We ran r2SCAN+rVV10 on an unsupported 10-cation-layer (110) film of zinc-blende ZnO (space group F-43m) (hkl for a 4.5 × 4.5 × 4.5 Å cell, 2×2 in-plane cell, +3 HF per face per 58 Å²) (remark: not checked against measurements; sensitive to the arrangement of H; the k-mesh can miss a band edge) and found that its electron affinity measured from the bulk EC to the mean of the two surface vacuum levels is 5.41 eV. When a freestanding (11-20)-oriented α-Al2O3 (corundum structure, R-3c) film 6 cation layers thick (indices referred to a 4.8 × 4.8 × 13.0 Å cell, 1 × (2 N substituting for 3 O) per 36 Å² surface cell on each side) is calculated with one-shot HSE06 on r2SCAN+rVV10 orbitals and geometries (remark: not checked against measurements; the k-mesh can miss a band edge), the electron affinity measured from the bulk EC to the mean of the two surface vacuum levels is 0.32 eV. We ran one-shot HSE06 on r2SCAN+rVV10 orbitals and geometries on an isolated slab with 8 metal-atom layers built from bulk non-polar Pbcn HfO2 in the (011) orientation (indexed with a = 4.9 Å, b = 5.7 Å, c = 5.2 Å, coverage of 3 H2O per 38 Å² on each surface) (remark: not checked against measurements; sensitive to the arrangement of H; the k-mesh can miss a band edge) and found that its electron affinity measured from the bulk EC to the mean of the two surface vacuum levels is 0.85 eV. When a freestanding Hf0.5Zr0.5O2 membrane with (110) faces and 8 cation layers, derived from the monoclinic P21/c polymorph (alternating Hf/Zr planes, 1 extra O in peroxide form per face per 38 Å² cell) is calculated with r2SCAN+rVV10 (remark: not checked against measurements; the k-mesh can miss a band edge), the depth of the bulk conduction band minimum below the higher of the two surface vacuum levels is 2.32 eV and the Eea relative to the bulk conduction-band edge (face with the lower vacuum energy) is 2.22 eV.